Simulation summary

With r²SCAN, we obtain for the orthorhombic Ho3Ag4Sn4(0 0 1) surface (Immm) (terminated by half a layer of Ho, with 2 Ag beneath) a work function φ of 3.7 eV.

With r2SCAN+rVV10, we obtain for the orthorhombic TlHgAsS3(1 1 0) surface (Cmce) (Tl-terminated, with S and 2 S beneath) a γ_surf of 0.4 J m⁻².

With r²SCAN, we obtain for a dilute Si solute in tetragonal TiPt8 (I4/mmm) (remark: it replaces Ti) a dissolution enthalpy under solute-saturated conditions of 1.01 eV and a ΔV on adding the solute of -2.0 Å³ per solute atom.

With r2SCAN+rVV10, we obtain for monoclinic Fe2NbTe3 (P21/m) an exfoliation energy of 21.4 meV/Å^2, an E_exf of 72 meV atom⁻¹, a density of states D(EF) of the free-standing layer of 0.19 per eV per atom, an energy overlap between the valence and conduction bands of a single layer of 0.61 eV and a work function of the layer of 4.57 eV.

With r2SCAN with HSE06 band edges, we obtain for B vacancy in BiB2O4F (P32) (site 3a at 0.02 0.4 0.45) (remark: further charges may be stable) a ZPL position for electron capture by a center of charge -2 of 3.80 eV, a Franck-Condon shift dFC for capture of an electron by a center of charge -2 of 1.41 eV, a mean phonon energy Eph for capture of an electron by the -2 charge state of 53 meV, a Huang–Rhys factor (lower bound) for electron capture in the -2 charge state of 26.6, a classical barrier height Eb for radiationless electron capture at defect charge -2 of 1.01 eV and a PL band maximum ħω_max for radiative capture of a CBM electron in charge state -2 of 2.39 eV.

Calculations on the orthorhombic Ba2ZnSb2(0 1 0) surface (Ibam) (Ba-terminated, with Sb beneath) with r2SCAN+rVV10 yield a γ_surf of 0.4 J m⁻².

With r²SCAN, we obtain for the orthorhombic YScO3(0 1 1) surface (Ibca) (O-terminated, with YO beneath and, on the other side, Y2Sc2O6-terminated, with O beneath) an average surface energy of 1.32 J m⁻², an occupied surface-state level above the bulk VBM of 0.28 eV, a lowest empty surface level below the bottom of the conduction band of 0.62 eV and a half the trace of the mean surface stress tensor (tensile positive) of 0.5 N/m.

Calculations on a vacant barium site (VBa) in monoclinic Ba2LaTaO6 (C2/m) with HSE06 yield a trap level Et − Ev (-2/0) of 0.98 eV and a trap depth Ec − Et (-2/0) of 4.11 eV.

With r2SCAN+rVV10 with HSE06 band edges, we obtain for an antimony-on-silicon antisite defect (SbSi) in tetragonal ZnSiSb2 (I-42d) (remark: further charges may be stable) a number of unpaired spins in charge state +1 of 0.00 and a number of unpaired spins in charge state 0 of 1.

With r²SCAN, we obtain for the hexagonal MgRh6As4(11-20) surface (P-6m2) (RhAs-terminated, with Rh beneath) a work function φ of 4.5 eV.

With r²SCAN, we obtain for a dilute Fe solute in TiCuGe (Pnma) (remark: it replaces Cu; with a chemical potential of -0.05 eV for the replaced atom) an enthalpy of dissolution of the solute from its elemental form of -0.09 eV.

Calculations on the tetragonal ordered Cd0.5Zn0.5S(0 0 1) surface (P-4m2) (terminated by half a layer of Cd, with S beneath) with r²SCAN yield a scalar surface stress ½ Tr f (positive if tensile) of -0.2 N/m.

Calculations on the rhombohedral Th3N4(0001) surface (R-3m) (N-terminated, with Th beneath) with r²SCAN yield a scalar surface stress ½ Tr f (positive if tensile) of 3.6 N/m.

With r2SCAN with HSE06 band edges, we obtain for oxygen-site chlorine (ClO) in rhombohedral Sc3GaO6 (R-3) (18f (0.03, 0.21, 0.4), growth conditions giving the lowest defect formation energy) a defect formation energy ΔHD,q (q = +1, EF = EV) of -1.36 eV and a defect formation energy ΔHD,q (q = -1, EF = EV) of 9.06 eV.

Calculations on a potassium interstitial (K_{i}) in monoclinic K3BAs2 (C2/c) (growth conditions most conducive to defect formation) with r2SCAN+rVV10 with HSE06 band edges yield a defect formation energy ΔHD,q (q = +1, EF = EV) of -0.26 eV and a defect formation energy ΔHD,q (q = 0, EF = EV) of 1.71 eV.

Calculations on the skutterudite Co2Ge3S3(10-11) surface (Ge2S2-terminated, with GeS2 beneath, from the bulk band edges) with HSE06 yield an ionization potential (IP) of 5.0 eV.